DFT results

[r2SCAN+rVV10] HfCp(NMe2)3 adsorbed on amorphous HfO2 with 6.7 OH per nm², coverage 0.84 per nm², reacted: split into HfC9H17N2 (on O) and C2H7N (with H from the surface, unbound), 1 Hf-N bond opened (remark: not checked against measurements; one small patch, and a learned potential made the glass; other products may be lower): reactive adsorption energy from the gas (negative if exothermic) = -2.19 eV
[PBEsol on HSE06 geometries] silicon (Si), titanium interstitial, charge +1, spin 3/2, about Td symmetry, nucleus: Si with 4 Si at 2.35 to 2.36 Å, 4.53 Å from the atom with the most spin, mean of 12 alike (remark: the isotropic part lacks core polarization): Fermi-contact hyperfine coupling a for silicon-29 = -4.89 MHz, ²⁹Si dipolar hyperfine coupling T (A∥ = a_iso + 2T) = -0.11 MHz